Simulation summary

r2SCAN+rVV10 run on TlBiSeS [R3m] finished: average atomic basin volume of thallium from Bader analysis = 29.9 Å3, average atomic basin volume of bismuth from Bader analysis = 23.1 Å3, average atomic basin volume of selenium from Bader analysis = 31.6 Å3, average atomic basin volume of sulfur from Bader analysis = 27.9 Å3
r2SCAN+rVV10 run on C₉H₇FeO₄ [P1̄, #2] finished: average atomic basin volume of iron from Bader analysis = 8.9 Å3, average atomic basin volume of hydrogen from Bader analysis = 6.0 Å3, average atomic basin volume of carbon from Bader analysis = 9.0 Å3, average atomic basin volume of oxygen from Bader analysis = 17.7 Å3
r2SCAN run on Ti₃TaCo₂ [P4/mmm, #123] finished: average atomic basin volume of titanium from Bader analysis = 10.5 Å3, average atomic basin volume of tantalum from Bader analysis = 22.7 Å3, average atomic basin volume of cobalt from Bader analysis = 17.1 Å3
r2SCAN+rVV10 run on C₇H₄CuN₄O₃ [P1̄, #2] finished: average atomic basin volume of copper from Bader analysis = 9.4 Å3, average atomic basin volume of carbon from Bader analysis = 8.9 Å3, average atomic basin volume of oxygen from Bader analysis = 15.9 Å3, average atomic basin volume of nitrogen from Bader analysis = 18.6 Å3, average atomic basin volume of hydrogen from Bader analysis = 1.8 Å3